According to RPBE on rescaled r2SCAN geometries, a free-standing 0.62 nm thick (010) film of TiSi2 in Fddd (with a the shortest axis and c the longest, 9 atomic layers, both faces Si-terminated and cut 0.72 Å above the next Ti layer, with 4.9 N atoms/nm² adsorbed in an ordered layer on the top face, 300 K, current along [100]) (remark: not checked against measurements; partly reconstructed from the ideal cut) has a G_ball/W (ΔE_F = -0.2 eV) of 2.67 G₀/nm, a G_ball/W (ΔE_F = -0.1 eV) of 2.14 G₀/nm, a G_ball/W (ΔE_F = +0.1 eV) of 2.62 G₀/nm and a G_ball/W (ΔE_F = +0.2 eV) of 2.65 G₀/nm.
At the r2SCAN level, a free-standing 0.42 nm thick (11-20) film of trigonal Al₃Pd₂ in P3̄m1 (conduction along [11̄00] at 300 K, 2 atomic planes thick) (remark: not checked against measurements) shows a G_ball/W (ΔE_F = -0.2 eV) of 5.40 G₀/nm, a G_ball/W (ΔE_F = -0.1 eV) of 5.69 G₀/nm, a G_ball/W (ΔE_F = +0.1 eV) of 4.59 G₀/nm and a G_ball/W (ΔE_F = +0.2 eV) of 3.96 G₀/nm.
At the PBEsol level, a free-standing 3.96 nm thick (0001) film of hexagonal cobalt in P6₃/mmc (conduction along [11̄00] at 300 K, 20 atomic planes thick) (remark: not checked against measurements) shows a ballistic conductance per unit width of 56.2 G₀/nm, an area-specific ballistic conductance G_bal/A of 1.10 ×10¹⁵ S/m², a ballistic conductance per unit area normalised by its bulk value of 1.01, a fraction of bulk conductivity at the same constant scattering time of 0.997 and a percentage of ballistic conductance carried by majority-spin electrons of 42 %.
At the RPBE on rescaled r2SCAN geometries level, a free-standing 0.74 nm thick (100) film of Ni2Si in Pnma (18 atomic layers, both faces Ni-terminated and cut 0.63 Å above the next Ni layer, 300 K, current along [001]) (remark: not checked against measurements) shows a G_ball/W (ΔE_F = -0.2 eV) of 4.87 G₀/nm, a G_ball/W (ΔE_F = -0.1 eV) of 5.11 G₀/nm, a G_ball/W (ΔE_F = +0.1 eV) of 4.80 G₀/nm and a G_ball/W (ΔE_F = +0.2 eV) of 4.65 G₀/nm.
According to PBEsol on rescaled r2SCAN geometries, a free-standing 1.09 nm thick (110) film of Ru2Al3 in I4/mmm (5 atomic layers, 300 K, current along [1-1-1]) (remark: not checked against measurements) has a ballistic conductance per unit width of 5.61 G₀/nm, an area-specific ballistic conductance G_bal/A of 0.400 ×10¹⁵ S/m², a ballistic conductance per unit area normalised by its bulk value of 1.21 and a fraction of bulk conductivity at the same constant scattering time of 0.904.
At the PBEsol + non-self-consistent spin-orbit coupling on rescaled r2SCAN geometries level, a free-standing 1.7 nm thick (110) film of cubic purple gold in Fm3̄m (conduction along [11̄0] at 300 K, 8 atomic planes thick) (remark: not checked against measurements) shows a G_ball/W (ΔE_F = -0.2 eV) of 13.5 G₀/nm, a G_ball/W (ΔE_F = -0.1 eV) of 13.9 G₀/nm, a G_ball/W (ΔE_F = +0.1 eV) of 13.0 G₀/nm and a G_ball/W (ΔE_F = +0.2 eV) of 12.3 G₀/nm.